Calculated properties

crystal & system & method & remark & result \\
\hline
reaction Rh(hfac)(CO)2* → Rh(hfac)(CO)* + CO* on Rh(111) precovered with 4.5 C2H5 per nm² & 1.57 nm² cell, hfac: hexafluoroacetylacetonate & rev-vdW-DF2 & this method missed its lab check on clean surfaces' barriers & activation energy from the adsorbed reactant 0.10 eV; ETS relative to the gas-phase reactant -2.20 eV; transition-state energy relative to that on the clean surface, both referenced to the gas phase 0.78 eV \\
reaction Ir(MeCp)(chd)* → Ir(cyclo[C(CH2)CHCHCHCH])(chd)* + H* on Ir(211) precovered with 7.7 CO per nm² & 1.82 nm² cell, chd: 1,3-cyclohexadiene & RPBE//rev-vdW-DF2 & an adsorbate's ring lies on the surface, and has nearly left its metal; the reactant is unbound in this method, so this means little & activation energy from the adsorbed reactant 0.67 eV \\
surface reaction CH₂CCHCHCHCHCC* → CCHCHCHCHCC* + CH₂* on θ-phase CuAl₂(101) (Al/Cu termination) & - & RPBE//rev-vdW-DF2 & a much lower path may exist & activation energy from the adsorbed reactant 1.15 eV \\
reaction CoCp(CO)2* → Co(CO)2* + (Cp)* on Si-terminated CoSi2(111) precovered with 5.4 CH3 per nm² & 1.49 nm² cell & r²SCAN+rVV10//rev-vdW-DF2 & the same calculation in rev-vdW-DF2 missed its lab check on clean surfaces' barriers; the surface itself rearranges; DFT didn't follow the whole path & activation energy from the adsorbed reactant 0.42 eV; ETS relative to the gas-phase reactant -0.83 eV \\